{"formula": "gas-phase ion-pair formation e⁻ + MnCp(CO)2(CNMe) → MnCp(CO)2⁺ + CNMe⁻ (as loosely held pieces) + e⁻", "case": "CNMe: methyl isocyanide", "xc": "ωB97M-V//ωB97X-D3(BJ)", "remark": "not checked against measurements; far from the other functionals; the double hybrid and the other functionals disagree; a ground state's spin is unsure", "thermochemical threshold energy at 0 K [eV]": 8.58}
{"formula": "gas-phase dissociative ionization e⁻ + TiH(vinyl)3 → TiH(vinyl)2⁺ + C2H3 + 2 e⁻", "xc": "ωB97M-V//ωB97X-D3(BJ)", "remark": "not checked against measurements", "thermochemical threshold energy at 0 K [eV]": 9.54}
{"formula": "gas-phase dissociative ionization e⁻ + Nb(tBu)Cl4 → Nb(tBu)Cl3 + Cl⁺ + 2 e⁻", "xc": "B2GP-PLYP-D3(BJ)//ωB97X-D3(BJ)", "remark": "not checked against measurements", "thermochemical threshold energy at 0 K [eV]": 15.92}
{"formula": "e + CoCl2(THF) → CoCl(THF)⁻ + Cl (gas-phase dissociative attachment, anion as a weakly bound complex of fragments)", "case": "thf: tetrahydrofuran", "xc": "ωB97M-V//ωB97X-D3(BJ)", "remark": "not checked against measurements", "thermochemical threshold energy at 0 K [eV]": 3.49}
{"formula": "gas-phase dissociative ionization e⁻ + AlMe2(iPr-amd) → AlMe(iPr-amd)⁺ + CH3 + 2 e⁻", "case": "iPr-amd: N,N'-diisopropylacetamidinato", "xc": "B2GP-PLYP-D3(BJ)//ωB97X-D3(BJ)", "remark": "not checked against measurements", "thermochemical threshold energy at 0 K [eV]": 8.34}
{"formula": "gas-phase dissociative ionization e⁻ + PMe2(NEtMe) → PMe2 + NEtMe⁺ (rearranged) + 2 e⁻", "xc": "B2GP-PLYP-D3(BJ)//ωB97X-D3(BJ)", "remark": "not checked against measurements", "thermochemical threshold energy at 0 K [eV]": 8.06}
{"formula": "the gas-phase dissociative electron attachment e⁻ + Y(NH2)(OiPr)2 → Y(NH2)(OiPr) + OiPr⁻", "xc": "PBE0-D3(BJ)//ωB97X-D3(BJ)", "remark": "not checked against measurements", "thermochemical threshold energy at 0 K [eV]": 3.04}
{"formula": "gas-phase dissociative ionization e⁻ + CuCp(OH2) → Cu(OH2)⁺ + Cp + 2 e⁻", "xc": "CCSD(T)//ωB97X-D3(BJ)", "remark": "not checked against measurements", "thermochemical threshold energy at 0 K [eV]": 9.52}
{"formula": "the gas-phase ion-pair formation e⁻ + W(NtBu)2(NMe2) → W(NtBu)2⁻ + NMe2⁺ (rearranged) + e⁻", "xc": "r2SCAN-D4//ωB97X-D3(BJ)", "remark": "not checked against measurements", "thermochemical threshold energy at 0 K [eV]": 8.60}
{"formula": "gas-phase dissociative electron attachment e⁻ + MnCp(CO)2(CNMe) → MnCp(CO)(CNMe)⁻ + CO", "case": "CNMe: methyl isocyanide", "xc": "B2GP-PLYP-D3(BJ)//ωB97X-D3(BJ)", "remark": "not checked against measurements; the double hybrid and the other functionals disagree", "thermochemical threshold energy at 0 K [eV]": 2.69}
{"formula": "the gas-phase dissociative ionization e⁻ + Hf(vinyl)(NMe2)3 → Hf(NMe2)3 + C2H3⁺ + 2 e⁻", "xc": "ωB97M-V//ωB97X-D3(BJ)", "remark": "not checked against measurements", "thermochemical threshold energy at 0 K [eV]": 12.42}
{"formula": "gas-phase dissociative electron attachment e⁻ + MoO2H(iPr-amd) → MoO2(iPr-amd)⁻ + H", "case": "iPr-amd: N,N'-diisopropylacetamidinato", "xc": "ωB97M-V//ωB97X-D3(BJ)", "remark": "not checked against measurements", "thermochemical threshold energy at 0 K [eV]": 1.20}
{"formula": "gas-phase dissociative ionization e⁻ + Y(NHMe)3 → Y(NHMe)2 + NHMe⁺ (rearranged) + 2 e⁻", "xc": "r2SCAN-D4//ωB97X-D3(BJ)", "remark": "not checked against measurements", "thermochemical threshold energy at 0 K [eV]": 9.76}
{"formula": "gas-phase dissociative ionization e⁻ + Si(OH)(OMe)3 → Si(OH)(OMe)2 + OCH3⁺ (rearranged) + 2 e⁻", "xc": "CCSD(T)//ωB97X-D3(BJ)", "remark": "not checked against measurements", "thermochemical threshold energy at 0 K [eV]": 12.56}
{"formula": "gas-phase ion-pair formation e⁻ + AlMe2(dmae) → AlMe2⁻ + dmae⁺ (rearranged) + e⁻", "case": "dmae: 2-dimethylaminoethoxo", "xc": "CCSD(T)//ωB97X-D3(BJ)", "remark": "not checked against measurements", "thermochemical threshold energy at 0 K [eV]": 9.66}
{"formula": "gas-phase dissociative electron attachment e⁻ + NbCl5(NCMe) → NbCl4(NCMe)⁻ (rearranged) + Cl", "case": "NCMe: acetonitrile", "xc": "r2SCAN-D4//ωB97X-D3(BJ)", "remark": "not checked against measurements; a ground state's spin is unsure", "thermochemical threshold energy at 0 K [eV]": 0.54}